monoclinic Cu5Sn intermetallic (C2/m, monoclinic) was studied in r2SCAN meta-GGA, where its volume equals 13 Å³ per atom.
W2Co3Al (Cmmm) was studied in DFT (PBEsol), where its lowest optical phonon at the zone centre (negative if imaginary) equals 69.68 cm⁻¹.
tetragonal CsKH2Br4 (I422, tetragonal) was studied in r2SCANh, where its calculated smallest direct gap equals 5.707 eV.
Within r2SCAN meta-GGA, rhombohedral Sr2TlIO6 (R3, rhombohedral) is found to have a volume of 17 Å³ per atom.
trigonal VMo2 intermetallic (P-3m1, trigonal) was studied in DFT (PBEsol) (remark: without LO-TO splitting), where its highest zone-center phonon equals 263 cm⁻¹.
Within r2SCAN meta-GGA, tetragonal ordered Ti0.75Hf0.25Zn (P4/mmm, tetragonal) is found to have a formation energy of -0.2 eV per atom.
Ga2Al2B2Sb3P3 (C2) was studied in MACE-MPA-0 (machine-learned potential), where its bulk modulus equals 79 GPa.
SrPbHf2O6 (Imm2) was studied in r2SCAN meta-GGA (remark: without LO-TO splitting), where its highest zone-center phonon equals 811 cm⁻¹.
Within r2SCAN meta-GGA, cubic Sr8RuIr3 intermetallic (Pm-3m, cubic) (-1% [111] uniaxial strain) is found to have a density of states within about 0.4 eV of the Fermi level of 0.723 states/eV per atom, an energy relative to the unstrained cell of 0.196 meV/atom and a uniaxial stress, positive in tension of -0.215 GPa.
double perovskite strontium aluminum tantalate (Fm-3m, cubic) (+1.2% [001] uniaxial strain) was studied in PET-OMat-S (machine-learned potential), where its lowest optical phonon at the zone centre (negative if imaginary) equals -32.14 cm⁻¹.
Within r2SCAN+SOC, monoclinic Cu2HgGeSSe3 (Cm, monoclinic) is found to have a volume of 22 Å³ per atom.
orthorhombic strontium phosphide (SrP) (Immm, orthorhombic) was studied in optB88-vdW (remark: doubtful: the gap is so narrow that the bands may be crossed or inverted), where its calculated band gap equals 0.1 eV.
Within optB88-vdW, Zr3Se4Te2 (P-3m1) is found to have a density of states within about 0.2 eV of the Fermi level of 0.225 states/eV per atom.
monoclinic AuPS2 (Pm, monoclinic) was studied in SevenNet-l3i5+D3(BJ) (machine-learned potential) (remark: doubtful: it relaxed to a cell whose proportions differ from the given one's by over 8%), where its bulk modulus equals 26 GPa.
In2SrF4 (I4/mmm) was studied in vdW-DF2 (remark: without LO-TO splitting), where its highest zone-center phonon equals 323 cm⁻¹.
InBiS (P21/m) was studied in DFT (PBEsol) (remark: without LO-TO splitting), where its highest zone-center phonon equals 281 cm⁻¹.
tetragonal AgInAt4 (I-4, tetragonal) was studied in PET-MAD-S 1.6 (machine-learned potential), where its volume equals 42 Å³ per atom.
tetragonal Cd2Zn2SeTe3 (P-4m2, tetragonal) was studied in vdW-DF, where its volume equals 33 Å³ per atom.
monoclinic Ag3AuTeSe (Cm, monoclinic) was studied in rVV10, where its hole mass (harmonic mean over directions) equals 0.326 m_e and its highest zone-centre vibration of the computed cell equals 206.7 cm⁻¹.
Within DFT-LDA, Sc3ZnAl2 (P4/mmm) (remark: without LO-TO splitting) is found to have a highest zone-center phonon of 296 cm⁻¹.
Within r2SCAN meta-GGA, monoclinic Cu2Te2S (C2/m, monoclinic) is found to have a volume of 23 Å³ per atom.
monoclinic ordered Sn0.625Si0.125Ge0.25 (Cm, monoclinic) was studied in DFT (PBEsol), where its formation energy equals 0.1 eV per atom.
YP5 (P21/m) (+0.8% uniaxial strain along [010]) was studied in DFT (PBEsol), where its volume equals 20 Å³ per atom.
Within DFT (PBEsol), orthorhombic ordered W0.75Mo0.25 (Cmmm, orthorhombic) (in the W3Cr lattice) (remark: without LO-TO splitting) is found to have a highest zone-center phonon of 284 cm⁻¹.